First-principles data

MN12-SX gives GeSr2 (Fm-3m) a computed band gap of 0.77 eV.
HSE06 predicts that Br3ClF4Rb2Sc2 (I4mm) ((001) biaxial strain, ε∥ = -4.5%, ε⊥ = 0) has a computed direct band gap of 5.254 eV.
When unstrained NbRu3 (phase not stated) is measured, the band gap is 0 eV (a metal, no gap). PBEsol gives NbRu3 (P63/mmc) (on the lattice of VRu3) a computed band gap of 0.00 eV.
SevenNet-0 (machine-learned potential) predicts that GdMnCo4 (F-43m) (remark: not the ground state) has a polycrystalline longitudinal sound velocity of 4.166 km s⁻¹, a polycrystalline transverse sound velocity of 1.830 km s⁻¹ and an elastic Debye temperature θD of 257.4 K.
In experiments on BeTe (F-43m), the band gap is 2.8 eV (indirect). DD-RSH-CAM predicts that BeTe (P42/mnm) has a computed band gap of 2.91 eV.
HSE06 gives As2BaCdCu (I-4m2) a computed band gap of 0.00 eV.
PBEsol gives AcBr2I (Cmcm) (+3% strain along [010], no Poisson relaxation) a computed band gap of 2.69 eV.
r2SCAN+rVV10 predicts that PtAu2Zn3 (P4/mmm) has an enthalpy of formation of -0.34 eV atom⁻¹.
LDA predicts that MoNiTa2 (P4/mmm) has an electronic DOS in a window of about ±0.2 eV centered on the Fermi energy of 0.930 states/eV per atom and an average Fermi velocity of 3.304 10⁵ m/s.
HSE06 gives Cs2PdS2 (Immm) a computed direct band gap of 2.634 eV.
PET-OMat-S+D3(BJ) (machine-learned potential) predicts that brookite (O2Ti) (+1.6% strain along [001], no Poisson relaxation) has an energy difference ΔE with respect to the unstrained lattice of 2.383 meV/atom and a uniaxial stress (tension positive) of 4.361 GPa.
r2SCAN+rVV10 gives Al4RhZn (I41/amd) a computed band gap of 0.00 eV.
G0W0+BSE predicts that F6InKNaRb (F-43m) has a lowest direct exciton binding energy of 2.160 eV, a lowest bright exciton energy of 7.874 eV and a real part of the complex refractive index at 589 nm with excitonic effects of 1.437.
HSEsol gives Cu2Ga3Sr (P6/mmm) (in the SrPd2Ga3 lattice) an electronic DOS in a window of about ±0.2 eV centered on the Fermi energy of 0.287 states/eV per atom.
PBEsol predicts that Al2BeSe3Te (P1) (remark: doubtful) has a directional harmonic mean hole mass ⟨1/mh*⟩⁻¹ of 0.360 m₀.
PBEsol predicts that GeLa4O4Pb3 (I4mm) (in the La4SnPb3O4 lattice) (remark: without LO-TO splitting) has a maximum zone-center phonon frequency (no LO-TO splitting) of 494 cm^-1.
r²SCAN predicts that Al2BaNiZn (I4mm) has an electronic DOS in a window of about ±0.2 eV centered on the Fermi energy of 0.684 states/eV per atom, a Voigt–Reuss–Hill shear modulus of 23.50 GPa, a Hill Young's modulus EH of 59.34 GPa, an elastic stiffness constant C11 of 86.36 GPa, an elastic stiffness constant C12 of 24.64 GPa and an elastic stiffness constant C13 of 29.86 GPa.
r2SCAN+SOC gives BaRb2Sn2Te4 (C2/m) (remark: doubtful) a directional harmonic mean hole mass ⟨1/mh*⟩⁻¹ of 0.843 m₀.
r²SCAN gives La2RhSe (P4/mmm) an electronic DOS in a window of about ±0.2 eV centered on the Fermi energy of 0.746 states/eV per atom and an average Fermi velocity of 4.220 10⁵ m/s.
r²SCAN predicts that AgLuOS (Cmme) has an electron effective mass of 0.91 m₀.
r2SCAN+D3(BJ) gives Ga5P4Sb (Cm) a computed direct band gap of 1.193 eV.
HSE06 predicts that Au2Ge2Y (I4/mmm) (pressure: 6 GPa) has a computed band gap of 0.00 eV.
OFR2 predicts that Au2HgPbTe4 (I-42m) has an average volume per atom of 33.4 Å^3/atom.
r²SCAN predicts that Ag3AuSeTe (R3) has an average volume per atom of 24.0 Å^3/atom.
HSE06 gives CsVSSe2 (P-1) a magnetic moment of 0.20 μB/atom.
rVV10 gives Hf3Se2 (I4/mmm) (+1.5% uniaxial strain along [110]) a lowest optical phonon frequency at Γ (imaginary shown as negative) of 67.91 cm^-1.
HSE06 predicts that ordered Ga0.4Al0.6As0.8Sb0.2 (R3m) has a computed band gap of 1.02 eV.
PET-OMat-S (machine-learned potential) gives N5Nb3TaV (P3m1) a Voigt–Reuss–Hill shear modulus of 208.8 GPa, a Hill Young's modulus EH of 514.0 GPa, an elastic stiffness constant C11 of 590.3 GPa, an elastic stiffness constant C12 of 175.6 GPa, an elastic stiffness constant C13 of 149.8 GPa and an elastic stiffness constant C33 of 746.2 GPa.
PET-OMat-S (machine-learned potential) predicts that Hg4S3Se (Cm) has an enthalpy of formation of -0.14 eV atom⁻¹.
r²SCAN gives Ag2ZnSiSe4 (I-42m) (on the lattice of Ag2ZnSiS4) (remark: without LO-TO splitting) a maximum zone-center phonon frequency (no LO-TO splitting) of 480 cm^-1.
PET-OMat-S (machine-learned potential) gives ordered Sn0.5Si0.5Pb (R3m) (remark: doubtful: the cell and its end members may not have kept one structure) an energy relative to the composition-weighted average of SnSi3 and SnPb3 in their R3m forms of 134.1 meV/atom.
HSE06 predicts that Hf2NiSi2 (Immm) (on the lattice of Hf2PdSi2) has a computed band gap of 0.00 eV.